Computed values

TASK gives an indium dangling bond with two P neighbours and one O neighbour plus an added Cl atom, near a HfO2/InP(001) (In-terminated) interface (1.0 Å into the InP from interface 2, the lower cation-terminated (001) face of InP against HfO2) (remark: one site in one model; a lower structure may be missing; the passivant also bonds to other atoms; the same calculation in HSE06 missed its lab check) an Et − Ev (+2/0), InP of 0.26 eV.